We ran HSE06 hybrid DFT on RhBiSe (P213) (+1% biaxial strain in the (111) plane) and found that its average volume per atom is 21 A^3/atom.

When tetragonal CuGe2MnSr (I-4m2) (uniaxial [001] strain of +3%) is calculated with MACE-MPA-0 (machine-learned potential), the strain energy per atom is 3.083 meV atom⁻¹ and the uniaxial stress σ (positive in tension) is 1.631 GPa.